DFT results

AuTlTe2 (#122) was studied in PBEsol, where its density ρ equals 8.105 g/cm^3, its average nearest-neighbor distance equals 2.750 Å, its lattice constant a equals 6.433 Å, its lattice parameter c equals 13.00 Å and its average nearest-neighbor distance at the 4-coordinate Au site equals 2.702 Å.
Within r2SCAN, Ag2InSbSe4 (#67) is found to have a density ρ of 6.881 g/cm^3, an average nearest-neighbor distance of 2.786 Å, a lattice constant a of 8.064 Å, a b of 11.38 Å and a lattice parameter c of 8.082 Å.
Within r2SCAN, AuCuIn (#187) is found to have a density ρ of 11.98 g/cm^3, an average nearest-neighbor distance of 2.643 Å, a lattice constant a of 4.621 Å, a lattice parameter c of 11.26 Å and an average Au-site bond length (first coordination sphere) of 2.980 Å.
Ta8Ru3Mg (P4/mmm) was studied in r2SCAN, where its density ρ equals 14.46 g/cm^3, its average nearest-neighbor distance equals 2.780 Å, its lattice constant a equals 3.201 Å, its lattice parameter c equals 19.89 Å and its average nearest-neighbor distance at the 8-coordinate Mg site equals 2.916 Å.
Within PBEsol, NaZnF3 (sodium zinc fluoride) (#161) is found to have a density ρ of 4.006 g/cm^3, an average nearest-neighbor distance of 2.060 Å, a lattice constant a of 5.489 Å, a lattice parameter c of 13.86 Å and an average nearest-neighbor distance at the 6-coordinate Zn site of 2.035 Å.
MoAg2 (#71) was studied in r2SCAN, where its density ρ equals 10.37 g/cm^3, its average nearest-neighbor distance equals 2.677 Å, its lattice constant a equals 2.677 Å, its b equals 4.345 Å, its lattice parameter c equals 8.584 Å and its average nearest-neighbor distance at the 12-coordinate Ag site equals 2.874 Å.
MnRePt6Ni (#42) was studied in PBEsol (remark: doubtful), where its density ρ equals 19.19 g/cm^3, its average nearest-neighbor distance equals 2.623 Å, its lattice constant a equals 3.834 Å, its b equals 11.54 Å, its lattice parameter c equals 11.50 Å and its average nearest-neighbor distance at the 12-coordinate Re site equals 2.658 Å.
Within r2SCAN, NbRu4Al3 (P4/mmm) is found to have a density ρ of 8.629 g/cm^3, an average nearest-neighbor distance of 2.614 Å, a lattice constant a of 4.287 Å, a lattice parameter c of 6.052 Å and an average nearest-neighbor distance at the 8-coordinate Nb site of 2.644 Å.
Ta3Si4Ge2 (C2) was studied in r2SCAN, where its density ρ equals 9.873 g/cm^3, its average nearest-neighbor distance equals 2.581 Å, its lattice constant a equals 4.845 Å, its b equals 8.394 Å, its lattice parameter c equals 6.620 Å and its conventional unit cell angle β equals 90.09 deg.
GaSb3P3As (#6) was studied in PBEsol, where its density ρ equals 5.724 g/cm^3, its average nearest-neighbor distance equals 2.566 Å, its lattice constant a equals 6.665 Å, its b equals 3.885 Å, its lattice parameter c equals 7.016 Å and its conventional unit cell angle β equals 105.7 deg.
C7H6N4O (P-1) was studied in r²SCAN+D3(BJ), where its density ρ equals 1.460 g/cm^3, its average nearest-neighbor distance equals 1.209 Å, its lattice constant a equals 4.085 Å, its b equals 7.958 Å, its lattice parameter c equals 11.79 Å and its average nearest-neighbor distance at the 2-coordinate O site equals 1.378 Å.
Within r2SCAN, Mg2ZrAu (#139) is found to have a density ρ of 7.000 g/cm^3, an average nearest-neighbor distance of 2.930 Å, a lattice constant a of 4.978 Å, a lattice parameter c of 12.89 Å and an average nearest-neighbor distance at the 8-coordinate Au site of 2.909 Å.
ordered ZrS0.5Se1.5 (#6) was studied in r²SCAN+rVV10, where its density ρ equals 4.989 g/cm^3, its average nearest-neighbor distance equals 2.627 Å, its lattice constant a equals 6.133 Å, its b equals 3.762 Å, its lattice parameter c equals 6.513 Å and its conventional unit cell angle β equals 90.13 deg.
Within r2SCAN, Ga7N3As4 (#160) is found to have a density ρ of 5.603 g/cm^3, an average nearest-neighbor distance of 2.155 Å, a lattice constant a of 3.669 Å, a lattice parameter c of 63.27 Å and an average nearest-neighbor distance at the 4-coordinate N site of 2.120 Å.
Within r2SCAN, Ge3PbC4 (Pm) is found to have a density ρ of 6.461 g/cm^3, an average nearest-neighbor distance of 1.864 Å, a lattice constant a of 4.740 Å, a b of 2.886 Å, a lattice parameter c of 8.975 Å and a conventional unit cell angle β of 97.85 deg.
Within PBEsol, In6AsS4 (#63) is found to have a density ρ of 5.433 g/cm^3, an average nearest-neighbor distance of 2.624 Å, a lattice constant a of 4.043 Å, a b of 15.12 Å, a lattice parameter c of 17.84 Å and an average In-site bond length (first coordination sphere) of 2.891 Å.
Within r2SCAN, PbSn4O9 (C2) is found to have a density ρ of 6.256 g/cm^3, an average nearest-neighbor distance of 1.997 Å, a lattice constant a of 7.916 Å, a b of 11.72 Å, a lattice parameter c of 5.321 Å and a conventional unit cell angle β of 117.3 deg.
SrTlO6I (#149) was studied in HSE06, where its density ρ equals 6.215 g/cm^3, its average nearest-neighbor distance equals 1.991 Å, its lattice constant a equals 5.507 Å, its lattice parameter c equals 5.238 Å and its average nearest-neighbor distance at the 6-coordinate Sr site equals 2.562 Å.
Within r2SCAN, TaNiGe (#44) is found to have a density ρ of 12.29 g/cm^3, an average nearest-neighbor distance of 2.422 Å, a lattice constant a of 3.855 Å, a b of 6.351 Å, a lattice parameter c of 6.891 Å and a minimum nearest-neighbour distance for Ni of 2.278 Å.
Na2SrCaMg2Si2N6 (#5) was studied in HSE06, where its density ρ equals 3.413 g/cm^3, its average nearest-neighbor distance equals 1.987 Å, its lattice constant a equals 5.663 Å, its b equals 9.819 Å, its lattice parameter c equals 6.443 Å and its conventional unit cell angle β equals 100.0 deg.
Within HSE06+D3, C18H10Cl2Sb2 (#14) is found to have a density ρ of 2.032 g/cm^3, an average nearest-neighbor distance of 1.299 Å, a lattice constant a of 14.28 Å, a b of 7.829 Å, a lattice parameter c of 7.970 Å and a conventional unit cell angle β of 97.41 deg.
BeAg2SiTe4 (I-42m) was studied in r2SCAN, where its density ρ equals 5.613 g/cm^3, its average nearest-neighbor distance equals 2.579 Å, its lattice constant a equals 5.872 Å, its lattice parameter c equals 13.10 Å and its average nearest-neighbor distance at the 4-coordinate Ag site equals 2.761 Å.
Within r²SCAN+D3(BJ), SrSb4O6Br2 (#139) is found to have a density ρ of 5.977 g/cm^3, an average nearest-neighbor distance of 2.330 Å, a lattice constant a of 3.798 Å, a lattice parameter c of 31.98 Å and an average nearest-neighbor distance at the 4-coordinate Sb site of 2.172 Å.
Within PBEsol, Ba2Li4Sn2SeS5Te2 (#8) is found to have a density ρ of 4.194 g/cm^3, an average nearest-neighbor distance of 2.568 Å, a lattice constant a of 10.25 Å, a b of 9.578 Å, a lattice parameter c of 8.344 Å and a conventional unit cell angle β of 90.65 deg.